Simulation summary

| crystal | symmetry | functional | remark | result |
|---|---|---|---|---|
| RuNi3B2 | C2/m | r2SCAN | - | real relative permittivity (n² − k²) at 633 nm -6.3; ε″(633 nm) 17 |
| TcCu2CsBr8 | C2/m | r²SCAN+rVV10 | - | volume 30.2 Å³/atom |
| FePrSi | P4/nmm | r2SCAN | metallic, and in good metals electrons carry most of the heat | K/G 2.02; compressional wave velocity 4.45 km/s; transverse elastic wave velocity v_t 2.43 km/s; mean sound velocity v_m 2.71 km/s; T_Debye 297 K; minimum lattice thermal conductivity κ_min 0.70 W/m-K |
| Sn2CaAs2 | R-3m | r²SCAN+rVV10 | - | product of resistivity and electron mean free path along the least favourable axis 274 ×10⁻¹⁶ Ω m² |
| Sn2Pt9Hf | P4/mmm | r2SCAN | - | average interband ε₂ between 800 and 2500 nm 26 |
| In2Sn4Bi | Cmmm | r2SCAN | - | plasma frequency 7.40 eV; rms Fermi velocity ⟨v_F²⟩^(1/2) 10.8 ×10⁵ m/s; ρ_0λ product 10.2 ×10⁻¹⁶ Ω m²; minimum plasma frequency 5.41 eV; plasma frequency along the direction where it is highest 9.25 eV; resistivity–mean free path product along the best axis 6.89 ×10⁻¹⁶ Ω m² |
| SnSr3N | P-1 | r²SCAN+rVV10 | - | enthalpy of formation -0.74 eV per atom |
| 1T'-TaTe2 | C2/m | r²SCAN+rVV10 | - | product of resistivity and electron mean free path along the least favourable axis 89.1 ×10⁻¹⁶ Ω m² |
| Rb2Mg3CdF12 | R-3m | HSE06 | - | calculated electronic band gap 0.72 eV |
| SrZnSn | P63/mmc | r2SCAN | - | ⟨q_Bader⟩(Sr) 1.41 e; ⟨q_Bader⟩(Zn) -0.24 e; ⟨q_Bader⟩(Sn) -1.16 e |
| Cs3ThU2O9 | P3m1 | r²SCAN+U | - | magnetization 0.044 T |
| FrAs2S4 | P-1 | r²SCAN+rVV10 | - | enthalpy of formation -0.50 eV per atom |